HSE06 gives a Ga dangling bond (backed by three As) with added OH near the interface of Al2O3 on In0.5Ga0.5As(110) (1.1 Å into the In0.5Ga0.5As from interface 1, the upper (110) face of In0.5Ga0.5As against Al2O3) (remark: one site in one model; shallow levels aren't counted; a lower structure may be missing; the passivant also bonds to other atoms) a charge state stable throughout the band gap of In0.5Ga0.5As of 0.00 e.